When SiH2I2 adsorption on Si(100)-2×1 with a single H on each atom of every dimer (molecularly adsorbed at 0.85 per nm²) is calculated with r2SCAN+rVV10, the net Bader charge on the adsorbate is 0.01 e and the vacuum level shift on adsorption is 0.11 eV.

When a C atom (in C14H17Ru; bonded to 3 H and C) of the adsorbed product of the step Ru(EtCp)2 → C14H17Ru* + H* (Ru(EtCp)2 dissociates at a C-H bond of an ethyl's CH3) on Ru(0001), with a quarter layer of O in hcp hollows (2×2) (coverage 0.99 per nm²) is calculated with r2SCAN on r2SCAN+rVV10 geometries (remark: the product may have lower forms), the Bader charge of C (ground state) is 0.07 e, the Bader charge of C (with the core hole, counting its charge) is -1.10 e and the adsorbate's gain of Bader electrons with the core hole (which overstates the charge transfer) is 0.37.

When the AbA BcB AbA BcB AbA BcB polytype of 6-layer MoS2 (stacking written from the bottom layer up, anion sites capitalized) is calculated with optB86b-vdW (remark: not checked against measurements), the lattice constant (fixed at the lone layer's) is 3.161 Å, the interlayer binding energy (per interface) is 25.23 meV/Å², the electrostatic potential step (vacuum above minus below) is -59.1 mV and the out-of-plane 2D polarization (positive upward) is -0.523 pC/m.

When N on O's site in α-quartz SiO2 [P3221] (charge +1, C1 symmetry, atom: the defect's N, with 2 Si as neighbours) is calculated with r2SCAN meta-GGA, the bond angle Si-N-Si is 154 degrees.